Simulation summary

formula, symmetry, functional, formation enthalpy [eV/atom]
NbPd6In, P4/mmm, r2SCAN, -0.5
LaAg8Al4, "I4/mmm, tetragonal", r2SCAN, -0.2
Ga2Ge2O7, P21/c, r2SCAN, -1.9
Sc4GeTe3, P2/c, r2SCAN, -1.3
Ag2Zn7, "Cmcm, orthorhombic", r2SCAN, 0.0
AgBiTe2, "I-42d, tetragonal", r2SCAN+rVV10, 0.0
MgZrO3, R-3, HSE06, -3.2
antiperovskite Nd3InC, -, r2SCAN, -0.5
Co2GeSi, "P21, monoclinic", r2SCAN, -0.2
Pd2SbTe, P-6m2, r2SCAN, -0.4
NiSbO4, "Cmmm, orthorhombic", r2SCAN, -1.3
Ba2AlGe2, "P42/mmc, tetragonal", r2SCAN, -0.3